Simulation summary

ZrAl3 [Pm-3m], at 12 GPa | GW (G₀W₀@PBEsol) | electronic density of states near the Fermi level (within about 0.2 eV): 0.435 states/eV per atom | average electron speed at the Fermi level: 7.303 10⁵ m/s
MnCo [Pmma], -0.5% biaxial strain in the (001) plane | HSEsol | electronic density of states near the Fermi level (within about 0.2 eV): 0.412 states/eV per atom | average electron speed at the Fermi level: 5.879 10⁵ m/s | energy difference ΔE with respect to the unstrained lattice: 1.107 meV per atom | average in-plane stress (σxx + σyy)/2 (tensile > 0): -3.839 GPa
ordered AlP0.5Sb0.5 [#12], on the lattice of Ga2PSb | HSE06 | electronic density of states near the Fermi level (within about 0.2 eV): 0.318 states/eV per atom | average electron speed at the Fermi level: 10.00 10⁵ m/s
TiRhCuGa [#216] | r2SCAN+rVV10 | electronic density of states near the Fermi level (within about 0.2 eV): 0.748 states/eV per atom | average electron speed at the Fermi level: 3.059 10⁵ m/s
Cr5Cu [#65] | r2SCAN | electronic density of states near the Fermi level (within about 0.2 eV): 0.860 states/eV per atom
beta-Sn [#141], -1.5% uniaxial strain along [110] | r2SCAN | electronic density of states near the Fermi level (within about 0.2 eV): 0.439 states/eV per atom | average electron speed at the Fermi level: 13.23 10⁵ m/s | isotropically averaged Drude plasma energy: 8.951 eV | direction-averaged ρλ: 8.820 10⁻¹⁶ Ω m² | energy difference ΔE with respect to the unstrained lattice: 1.373 meV per atom | uniaxial tensile stress (negative in compression): -1.187 GPa
Mg4LaSi3 [#123] | HISS | electronic density of states near the Fermi level (within about 0.2 eV): 0.223 states/eV per atom
TiNbRh2Pt2Zn2 [#21] | PBEsol+SOC | electronic density of states near the Fermi level (within about 0.2 eV): 0.379 states/eV per atom
ZrZn3 [#221] | rev-vdW-DF2 | electronic density of states near the Fermi level (within about 0.2 eV): 0.659 states/eV per atom | average electron speed at the Fermi level: 4.275 10⁵ m/s
Ti2V [Cmcm] | OFR2 | electronic density of states near the Fermi level (within about 0.2 eV): 1.308 states/eV per atom
GeTa3C3Sn [#38] | OFR2 | electronic density of states near the Fermi level (within about 0.2 eV): 0.376 states/eV per atom
Cd3Sb2 [#164], on the lattice of In3Sb2 | OFR2 | electronic density of states near the Fermi level (within about 0.2 eV): 0.431 states/eV per atom
Ti3SSe3Te2 [#156] | rVV10 | electronic density of states near the Fermi level (within about 0.2 eV): 0.430 states/eV per atom | modulus of rigidity (Hill average): 20.64 GPa | polycrystalline Young's modulus (Hill): 51.88 GPa | C11: 94.77 GPa | C12: 26.00 GPa | C13: 15.17 GPa
ordered Si0.5Sn0.5 [#53] | TM | electronic density of states near the Fermi level (within about 0.2 eV): 0.083 states/eV per atom
ScInGaAl [Pmmm] | r2SCAN | electronic density of states near the Fermi level (within about 0.2 eV): 0.402 states/eV per atom
NbTiPd2Cu2Al2 [#115] | SCAN | electronic density of states near the Fermi level (within about 0.2 eV): 0.287 states/eV per atom
Nb3Cu [#65] | r2SCAN | electronic density of states near the Fermi level (within about 0.2 eV): 0.789 states/eV per atom | average electron speed at the Fermi level: 4.359 10⁵ m/s | isotropically averaged Drude plasma energy: 5.846 eV | direction-averaged ρλ: 8.574 10⁻¹⁶ Ω m²
Ba2AuIn3 [#8] | PBEsol | electronic density of states near the Fermi level (within about 0.2 eV): 0.721 states/eV per atom
Ta4Cr [R-3m] | HSE06 | electronic density of states near the Fermi level (within about 0.2 eV): 0.804 states/eV per atom
ZrCuGa2 [#123], at 1.5 GPa | HISS | electronic density of states near the Fermi level (within about 0.2 eV): 0.234 states/eV per atom | average electron speed at the Fermi level: 8.679 10⁵ m/s
ordered TaGe0.5Si1.5 [#8], on the lattice of W2GeSi3 | r2SCAN+SOC | electronic density of states near the Fermi level (within about 0.2 eV): 0.243 states/eV per atom
V2ZnN [#194], on the lattice of Ti2ZnN | HSE12s | electronic density of states near the Fermi level (within about 0.2 eV): 0.510 states/eV per atom
Pd2Cu3In [#189], on the lattice of Au2Cu3In | r2SCAN | electronic density of states near the Fermi level (within about 0.2 eV): 0.339 states/eV per atom | isotropically averaged Drude plasma energy: 5.877 eV | intraband plasma frequency ωp (E ∥ ab): 5.993 eV | Drude plasma frequency for light polarized along c: 5.637 eV | direction-averaged ρλ: 11.50 10⁻¹⁶ Ω m² | ρλ figure of merit for basal-plane transport: 11.19 10⁻¹⁶ Ω m²
LaAuZn2Ga [#44] | r2SCAN | electronic density of states near the Fermi level (within about 0.2 eV): 0.545 states/eV per atom | isotropically averaged Drude plasma energy: 5.081 eV | direction-averaged ρλ: 12.75 10⁻¹⁶ Ω m²